Calculated properties

r2SCAN run on hafnium tantalum boride HfTa2B4 (space group No. 71), (001) surface plane finished: surface energy σ = 4.0 J/m^2
r2SCAN run on ZnNa2SiO4 (space group No. 7), (010) surface plane finished: surface energy σ = 0.7 J/m^2